Calculated properties

PBE phonon scattering with HSE06-matched bands in an energy-diffusion equation predicts that a 1.5-µm-thick Ga4AsP3 layer doped at 1 × 10¹⁵ cm⁻³ has an electrons' drift velocity at breakdown of 0.662 10⁷ cm/s. PBE electron-phonon scattering with PBE bands corrected to HSE06, in an energy-diffusion equation predicts that 20 µm of 3C-GaInN2, doped to 2e15 cm⁻³ has an electrons' drift velocity at breakdown of 1.26 10⁷ cm/s. PBE electron-phonon scattering with PBE bands corrected to HSE06, in an energy-diffusion equation predicts that a 10 um, 1E16/cm3 doped 2H-C drift region has an electrons' drift velocity at breakdown of 1.49 10⁷ cm/s. PBE electron-phonon scattering with PBE bands corrected to HSE06, in an energy-diffusion equation gives 3C-SiC (thickness 10 µm, doping 1e16 cm⁻³) an electrons' drift velocity at breakdown of 1.39 10⁷ cm/s. PBE electron-phonon scattering with PBE bands corrected to HSE06, in an energy-diffusion equation predicts that 2e15 cm⁻³ doped 4H-GaN of thickness 10 µm has an electrons' drift velocity at breakdown of 0.972 10⁷ cm/s. PBE phonon scattering with HSE06-matched bands in an energy-diffusion equation gives 0.5 µm of GaAs, doped to 1e15 cm⁻³ an electrons' drift velocity at breakdown of 0.513 10⁷ cm/s. PBE electron-phonon scattering with PBE bands corrected to HSE06, in an energy-diffusion equation predicts that a 9 µm thick 2H-BN layer with a doping concentration of 2 × 10¹⁵ cm⁻³ has an electrons' drift velocity at breakdown of 1.47 10⁷ cm/s. PBE phonon scattering with HSE06-matched bands in an energy-diffusion equation gives a 1.42-µm-thick AlGaAsP layer doped at 1 × 10¹⁵ cm⁻³ an electrons' drift velocity at breakdown of 0.619 10⁷ cm/s.